Calculated properties

Q: What does r2SCAN meta-GGA give for an O atom (bonded to 3 Ga; 2.30 Å from the defect) at interstitial H (charge -1; as a hydroxyl; nearest metals Ga at 2.4 Å, In at 2.5 Å, Ga at 3.0 Å, In at 3.3 Å and Ga at 3.3 Å) in amorphous In-Ga-Zn oxide (In:Ga:Zn = 1:2:1) (remark: such values missed their lab check; a learned potential made the glass; metals trap two of the electrons, and in HSE06 such forms are almost never as stable as charge +1; includes a lasting rearrangement of the glass)?
A: The C_Q(¹⁷O) is 6.08 MHz and the quadrupolar asymmetry parameter η_Q is 0.42.

Q: What does r2SCAN meta-GGA give for an O atom (bonded to 3 Ga at 1.83 to 2.11 Å) in amorphous form of InGaZnO₄ (quenched, defect-free, sample ID 1) (remark: such values missed their lab check; a learned potential made the glass)?
A: The C_Q(¹⁷O) is 6.05 MHz and the quadrupolar asymmetry parameter η_Q is 0.31.